Calculated properties

Formula  System  Functional  Interatomic distance R(H-Ge) of the cleaving bond [angstrom]  Mayer bond order of the breaking H–Ge bond  r(H–O) for the bond being formed [angstrom]  MBO of the forming H–O bond  r(Ge–O) for the bond being formed [angstrom]  MBO of the forming Ge–O bond
saddle point for the gas-phase RuO4 + GeH4 → RuO2(GeH3O)(OH) addition  singlet path  ωB97X-D3(BJ)  1.63  0.69  1.54  0.17  2.53  0.18